Simulation summary

Cs$_{3}$PrHo$_{2}$S$_{6}$ (C2/m) by HSE06 (remark: 4f levels left out) → theoretical least direct gap 3.31 eV
CuPtO$_{4}$ (P2$_{1}$/c) by HSE06 → theoretical least direct gap 0.23 eV
NpOBr$_{2}$ (Cm) by HSE06 → theoretical least direct gap 2.62 eV
LiHF (Fmmm) by HSE06 → theoretical least direct gap 9.43 eV, theoretical band gap with spin-orbit coupling 9.39 eV
RbMnSnBr$_{5}$ (C2/c) by HSE06 → theoretical least direct gap 3.41 eV, theoretical band gap with spin-orbit coupling 3.15 eV
Sr$_{2}$Eu$_{2}$SnF$_{10}$ (I4/mmm) by HSE06 → theoretical least direct gap 1.51 eV
Cs$_{2}$PdBi$_{2}$ (Cmcm) by HSE06 → theoretical least direct gap 1.30 eV, theoretical band gap with spin-orbit coupling 0.85 eV, theoretical least direct gap with spin-orbit coupling 0.96 eV
UTeS (Pnma) by HSE06 → theoretical least direct gap 0.43 eV